Within r2SCAN, Pr2Ta2O7Cl2 (space group C2/m) is found to have an elastic tensor component C11 of 190 GPa, an elastic tensor component C12 of 68.7 GPa, an elastic tensor component C13 of 112 GPa, an elastic tensor component C22 of 332 GPa, an elastic tensor component C23 of 92.1 GPa and an elastic tensor component C33 of 239 GPa.
Fe6Zn2CN (space group C2/m) was studied in r2SCAN, where its elastic tensor component C46 equals 7.4 GPa.
Within r2SCAN+rVV10, C4H8AsOPS2 (space group P-1, triclinic) is found to have an elastic tensor component C11 of 29.0 GPa, an elastic tensor component C12 of 8.4 GPa, an elastic tensor component C13 of 7.5 GPa, an elastic tensor component C22 of 28.3 GPa, an elastic tensor component C23 of 8.5 GPa and an elastic tensor component C33 of 27.3 GPa.
Hf2NiAl3 (space group R-3m) was studied in r2SCAN, where its elastic tensor component C11 equals 272 GPa, its elastic tensor component C12 equals 70.5 GPa, its elastic tensor component C13 equals 73.6 GPa, its elastic tensor component C33 equals 285 GPa, its elastic tensor component C44 equals 109 GPa and its elastic tensor component C14 equals -2.5 GPa.
Ag2FeGeSe4 (space group Pmn21, orthorhombic) was studied in r2SCAN, where its elastic tensor component C44 equals 13.3 GPa, its elastic tensor component C55 equals 12.8 GPa and its elastic tensor component C66 equals 11.4 GPa.
Within r2SCAN, Mg4Rh2GaAl (space group P-6m2, hexagonal) is found to have an elastic tensor component C11 of 161 GPa, an elastic tensor component C12 of 87.3 GPa, an elastic tensor component C13 of 59.5 GPa, an elastic tensor component C33 of 99.6 GPa and an elastic tensor component C44 of 38.9 GPa.
Within r2SCAN, Y5As4S (space group I4/m, tetragonal) is found to have an elastic tensor component C11 of 184 GPa, an elastic tensor component C12 of 41.6 GPa, an elastic tensor component C13 of 27.4 GPa, an elastic tensor component C33 of 202 GPa, an elastic tensor component C44 of 45.9 GPa and an elastic tensor component C66 of 59.7 GPa.
Within r2SCAN+rVV10, C14H30N4O10 (space group P-1) is found to have an elastic tensor component C44 of 7.6 GPa, an elastic tensor component C55 of 11.7 GPa, an elastic tensor component C66 of 10.8 GPa, an elastic tensor component C14 of 0.5 GPa, an elastic tensor component C15 of 3.7 GPa and an elastic tensor component C16 of 7.1 GPa.
Within r2SCAN, Nb2Al3 (space group Fdd2) is found to have an elastic tensor component C44 of 87.4 GPa, an elastic tensor component C55 of 97.6 GPa and an elastic tensor component C66 of 77.0 GPa.
monazite-type calcium selenate was studied in r2SCAN, where its elastic tensor component C11 equals 124 GPa, its elastic tensor component C12 equals 33.1 GPa, its elastic tensor component C13 equals 47.7 GPa, its elastic tensor component C22 equals 118 GPa, its elastic tensor component C23 equals 54.8 GPa and its elastic tensor component C33 equals 116 GPa.
Within r2SCAN, CaPtSn2 (space group Cmcm, orthorhombic) is found to have an elastic tensor component C11 of 142 GPa, an elastic tensor component C12 of 42.2 GPa, an elastic tensor component C13 of 82.3 GPa, an elastic tensor component C22 of 94.3 GPa, an elastic tensor component C23 of 45.0 GPa and an elastic tensor component C33 of 101 GPa.
Ti3Ga2Sn (space group Cmmm) was studied in r2SCAN, where its elastic tensor component C44 equals 95.3 GPa, its elastic tensor component C55 equals 95.4 GPa and its elastic tensor component C66 equals 83.0 GPa.
Within r2SCAN, Sc3ZrO6 (space group P21/m) is found to have an elastic tensor component C44 of 104 GPa, an elastic tensor component C55 of 104 GPa, an elastic tensor component C66 of 62.1 GPa, an elastic tensor component C15 of 0.4 GPa, an elastic tensor component C25 of -1.4 GPa and an elastic tensor component C35 of -11.7 GPa.
Within r2SCAN, Y3Au2Sn4 (space group C2/m) is found to have an elastic tensor component C44 of 19.3 GPa, an elastic tensor component C55 of 28.6 GPa, an elastic tensor component C66 of 53.1 GPa, an elastic tensor component C15 of -10.8 GPa, an elastic tensor component C25 of -8.4 GPa and an elastic tensor component C35 of -29.2 GPa.
Within r2SCAN+rVV10, RbMg3CdSb3 (space group Pmm2, orthorhombic) is found to have an elastic tensor component C11 of 69.9 GPa, an elastic tensor component C12 of 9.7 GPa, an elastic tensor component C13 of 11.6 GPa, an elastic tensor component C22 of 64.0 GPa, an elastic tensor component C23 of 12.5 GPa and an elastic tensor component C33 of 38.2 GPa.
Within r2SCAN, CaZrRh2 (space group P4/mmm, tetragonal) is found to have an elastic tensor component C11 of 190 GPa, an elastic tensor component C12 of 69.0 GPa, an elastic tensor component C13 of 83.4 GPa, an elastic tensor component C33 of 130 GPa, an elastic tensor component C44 of 39.4 GPa and an elastic tensor component C66 of 45.7 GPa.